Calculations on a random solid solution of Ir0.492Cu0.508 in Fm-3m, no. 225 with r2SCAN yield a ΔE_f of 0.11 eV/atom.

With r2SCAN, we obtain for CuGdO2 in R-3m, no. 166 a ΔE_f of -2.50 eV/atom.

Calculations on Ba2Ge2Te5 in Pna2_1, no. 33 with r2SCAN+rVV10 yield a ΔE_f of -1.03 eV/atom.

With r2SCAN, we obtain for a random alloy of GaN0.969P0.031 in F-43m a ΔE_f of -0.61 eV/atom.

Calculations on Ni3Mg5O8 in R-3m, no. 166 with r2SCAN+U yield a ΔE_f of -2.37 eV/atom.

Calculations on Ni2BiTe2 in R-3m, no. 166 with r2SCAN+rVV10 yield a ΔE_f of -0.07 eV/atom.

With r2SCAN, we obtain for a random alloy of Ag2Zn0.5Fe0.5SiS4 in Pc a ΔE_f of -0.56 eV/atom.

With r2SCAN, we obtain for a random solid solution of Ce0.75La0.25Fe2P2 in I4/mmm, no. 139 a ΔE_f of -0.88 eV/atom.

With r2SCAN+U, we obtain for a random solid solution of Ni0.5Fe0.5TiO3 in R-3, no. 148 a ΔE_f of -2.54 eV/atom.

Calculations on GaNi5Se2 in I4/mmm, no. 139 with r2SCAN+rVV10 yield a ΔE_f of -0.36 eV/atom.

Calculations on a random solid solution of Mg0.75Cr0.25O in Fm-3m, no. 225 with r2SCAN (remark: The cell didn't keep the structure that is given, since it was strained by 5%, so its values are those of a distorted form) yield a ΔE_f of -2.62 eV/atom.

With r2SCAN, we obtain for a random solid solution of Zr0.95Ce0.05O2 in P2_1/c, no. 14 a ΔE_f of -3.73 eV/atom.

Calculations on VMoC in P3m1 with r2SCAN yield a ΔE_f of -0.35 eV/atom.

With r2SCAN+rVV10, we obtain for Ti4CTe5 in C2/m, no. 12 a ΔE_f of -0.78 eV/atom.

With r2SCAN+rVV10, we obtain for CdPb2O2I2 in C2/m, no. 12 a ΔE_f of -1.10 eV/atom.

Calculations on WCsH2Cl8 in P-1, no. 2 with r2SCAN+U+rVV10 yield a ΔE_f of -1.11 eV/atom.

With r2SCAN, we obtain for CuMn2O4 in I41/amd a ΔE_f of -1.71 eV/atom.

Calculations on a random alloy of CuIn0.625B0.375Se2 in I-42d with r2SCAN yield a ΔE_f of -0.37 eV/atom.

Calculations on Mn4SiO7TeBr2 in P2_1/m, no. 11 with r2SCAN+U+rVV10 yield a ΔE_f of -1.97 eV/atom.

With r2SCAN+U, we obtain for a random solid solution of Mo0.75Rh0.25O2 in P4_2/mnm, no. 136 a ΔE_f of -1.82 eV/atom.

With r2SCAN, we obtain for a random solid solution of GdAl0.25Sc0.75O3 in Pnma, no. 62 a ΔE_f of -3.73 eV/atom.

Calculations on TaTe4 in P4/ncc, no. 130 with r2SCAN+rVV10 yield a ΔE_f of -0.30 eV/atom.

With r2SCAN+rVV10, we obtain for a random solid solution of AlSb0.255As0.745 in F-43m, no. 216 a ΔE_f of -0.49 eV/atom.

Calculations on a random alloy of La2NiPt0.5Ti0.5O6 in P21/c with r2SCAN+U yield a ΔE_f of -2.86 eV/atom.